Simulation summary

Q: What does HSE give for O_N–Si_B in cubic boron nitride (charge +1, spin 1/2, about Cs symmetry, nucleus: B with 3 N at 1.51 to 1.56 Å, with the most spin) (remark: this charge is never the stable one)?
A: The ¹¹B nuclear quadrupole coupling eQV_zz/h is 1.27 MHz, the quadrupole asymmetry parameter is 0.44, the site spin magnetisation (Voronoi-cell integration) is 0.364 electrons, the local s-channel spin population (PAW-sphere projection) is 0.026 electrons and the p-orbital spin population in the atom's PAW sphere is 0.208 electrons.

Task: estimate the HSE result for Al_Zr–Ta_Zr in monoclinic zirconia (charge +1, spin 1/2, about C1 symmetry, nucleus: Zr with 7 O at 2.04 to 2.31 Å, 2.31 Å from the atom with the most spin) (remark: a lower, rearranged state exists; the isotropic part is numerically unsure by about 3 MHz; the isotropic part lacks core polarization).
Answer: isotropic component of the ⁹¹Zr hyperfine tensor 8.84 MHz

Q: What does HSE06 on r2SCAN geometries give for an O atom (bonded to 1 In and 2 Ga; 2.67 Å from the defect) at an O vacancy holding one H (charge +1; as H on metal; the missing O was bonded to 3 In and 1 Zn; nearest metals In at 2.1 Å, In at 2.2 Å, Zn at 2.2 Å, In at 2.4 Å and Ga at 2.9 Å) in amorphous phase of In-Ga-Zn-O with 3:1:1 cation stoichiometry (remark: such values missed their lab check; a learned potential made the glass)?
A: The C_Q(¹⁷O) is 5.04 MHz.

Task: estimate the harmonic transition-state theory on r2SCAN+rVV10//rev-vdW-DF2 result for Al(CH3)ClI* → Al(CH3)I* + Cl* on the Al-terminated D0₂₃ ZrAl3(110) surface (remark: the same calculation in rev-vdW-DF2 missed its lab check on barriers).
Answer: log10 of the forward rate constant in s⁻¹ at 200 °C 11.3, log10 of the forward rate constant in s⁻¹ at 300 °C 11.6, log10 of the forward rate constant in s⁻¹ at 400 °C 11.8, log10 of the site-normalized backward rate constant in s⁻¹ at unit coverages, 300 °C 11.3 and log10 of the probability of reaction per surface impingement from the gas at 300 °C 0.0

Q: What does DD-r2SCAN give for Va_O–Va_O in monoclinic hafnium oxide (at O sites with 3 Hf neighbors (average 2.08 Å) and 3 Hf neighbors (average 2.08 Å), spin moment 1 μB in the +3 charge state and 0 μB in the +2 charge state) (remark: the pair isn't bound at some charges; such values missed their lab check)?
A: The Franck–Condon energy EFC in final charge state +3, from the ground-state geometry of initial charge state +2 is 0.92 eV, the HR factor, q = +3, starting at the q = +2 geometry is 31, the effective phonon energy at charge +3, +3/+2 configuration coordinate is 23 meV, the Franck–Condon energy EFC in final charge state +2, from the ground-state geometry of initial charge state +3 is 1.09 eV, the HR factor, q = +2, starting at the q = +3 geometry is 36 and the effective phonon energy at charge +2, +3/+2 configuration coordinate is 24 meV.

Q: What does r2SCAN+rVV10 give for the reaction SiH(NMe2)3 → SiH(NMe2)2* + NMe2* (dissociative adsorption) on clean a-InGaZnO4 slab (1.16 nm² surface cell) (remark: one patch of a glass that a learned potential made; so low a frequency is only rough)?
A: The lower bound on the magnitude of the TS imaginary frequency is 77 cm⁻¹.

Q: What does HSE give for a Si dangling bond (backed by two O and one Si) near the interface of SiO2 on Si(111) (1.4 Å into the amorphous SiO2 from interface 1, total charge 0, reaction: Si• + H2O → Si-OH + H) (remark: one path at one site in one model; the bonds that change differ from those named; the released atom ends up bonded, not free; an end point may not be fully relaxed; the path dips below its end; only one step of a longer route, starting from an intermediate; not checked against measurements)?
A: The final-state energy relative to the isolated neutral dangling bond and gas-phase H2O is -0.93 eV.

Task: estimate the LAK on r2SCAN geometries result for an O atom (bonded to 3 In and 1 Zn; 2.76 Å from the defect) at interstitial H (charge +1; as a hydroxyl; nearest metals Zn at 2.4 Å, In at 2.6 Å, In at 2.7 Å, In at 2.8 Å and Zn at 2.8 Å) in amorphous In-Zn oxide (In:Zn = 5:1) (remark: such values missed their lab check; a learned potential made the glass).
Answer: C_Q(¹⁷O) 2.93 MHz

Q: What does HISS give for an Al_C center in 4H-silicon carbide (k configuration on the C sublattice, M(q = +3) = 2 μ_B, M(q = +2) = 1 μ_B) (remark: the spin is unsure; the same atoms are lower as another defect; such values missed their lab check)?
A: The vertical optical emission energy, conduction band to defect, charge +3 before capture is 2.25 eV, the vertical defect-to-conduction-band transition energy, initial charge +2 is 3.27 eV, the Eem^vert (h⁺ capture, initial q = +2) is 0.41 eV and the Franck-Condon photoionization energy for hole release from charge +3 is 1.43 eV.

Q: What does DD-PBE0 give for interstitial fluorine in amorphous gallium zinc oxide (Ga:Zn = 1:2) (averaged over sites) (remark: a learned potential made the glass; not checked against measurements; a lower hop is often missed; one hop doesn't show how mobile it is)?
A: The lowest single-hop migration barrier of F, charge -1 is 0.90 eV.

Q: What does rev-vdW-DF2 give for the band of the antisymmetric C-H stretch of CH2 bonded to C and N (one mode per cell) at the reacting site after the step O-H* + SiMe3(NEt2) → O-SiMe2(NEt2)* + CH4 on α-cristobalite SiO2(101) with 4.9 single silanols per nm² (1.6 nm² cell) (remark: not checked against measurements; the product may have lower forms)?
A: The infrared band strength per cell for out-of-plane polarisation is 0.0 km/mol.

Task: estimate the optB88-vdW//rev-vdW-DF2 result for SiH3 adsorbed on a MnP-type RhSi(011) slab (axes b < a < c), Si-terminated and precovered with 12.6 Si per nm² (1.58 nm² surface supercell) (remark: the same calculation in rev-vdW-DF2 missed its lab check on clean surfaces; the search may have missed a lower arrangement of the layer).
Answer: formation energy referenced to gas-phase SiH4 and H2 -0.67 eV

Q: What does ωB97M-V/C-PCM//B3LYP-D4 give for the aqueous cleavage of the Ga-As bond of Ga(OH)2(H2O)-AsH2 (a cluster model of GaAs) by H3PO4 (3 further explicit waters, etchant at 1 mol/L, a path on which the metal first binds the new group) (remark: this method missed its lab check; includes the metal's uptake of water; the metal may hold too few waters)?
A: The G(INT2) − G(separated reactants) at 25 °C (bond intact, new non-aqua ligand on the metal) is -1.7 kJ/mol.

Task: estimate the r2SCAN+rVV10//rev-vdW-DF2 result for the reaction Ru(C2H5)Cp(CO)* → Ru(C2H5)(CO)* + (Cp)* on Ru(10-11) (remark: the same calculation in rev-vdW-DF2 missed its lab check; a bond is so stretched that an adsorbate may be little more than its pieces; only an estimate, as no saddle converged).
Answer: activation energy from the adsorbed reactant 0.12 eV

Q: What does HSE give for C_Al–Va_Al in α-alumina (charge +2, spin 2, about C1 symmetry, nucleus: O with 3 Al at 1.87 to 1.94 Å, 9.35 Å from the atom with the most spin, mean of 2 alike) (remark: the ground state is unsure)?
A: The ¹⁷O isotropic hyperfine coupling constant is -12.0 MHz, the anisotropic part b of the ¹⁷O hyperfine interaction (A∥ = a_iso + 2b) is -30.2 MHz, the ¹⁷O quadrupole coupling constant is -13.1 MHz, the quadrupole asymmetry parameter is 0.20, the site spin magnetisation (Voronoi-cell integration) is 0.776 electrons and the local s-channel spin population (PAW-sphere projection) is 0.012 electrons.

Q: What does r²SCAN give for a S_O center in alpha-quartz germanium dioxide (net spin moment: 0 μB for charge +2, 1 μB for charge +1, metastable defect configuration for charge +1) (remark: it has rearranged away from the named sites; the same atoms are lower as another defect; the carrier changes its orbital on the way; from an extrapolated curve; such barriers missed their lab check, and real ones can be far lower)?
A: The electron capture barrier Eb (classical, CCD, initial charge state q = +2) is 0.08 eV.